According to rev-vdW-DF2, stepped Mo(321) with one top-plane Mo atom replaced by H (H sits at the side of the vacancy, whose formation is included) has a height of H above the clean surface's top atoms of 0.59 Å, a displacement of H from the lattice site of 2.39 Å, a distance from H to the nearest Mo of 1.90 Å, a Bader charge of H of -0.44 e and a largest displacement of a host atom of 0.14 Å.